Formula; Symmetry; Case; Functional; Remark; Result
CuPt-ordered In2AsSb; No. 160; under biaxial strain of -1% in the (10-10) plane; PBE; doubtful; mean density of states in a window of roughly ±0.2 eV centred on EF 0.028 states/eV per atom
V2MoO6; P42/mnm; -; PBEsol; -; "mean density of states in a window of roughly ±0.4 eV centred on EF 0.594 states/eV per atom; electron spin polarization in an energy window around EF 5.67 %; maximum local spin moment 0.098 Bohr magnetons"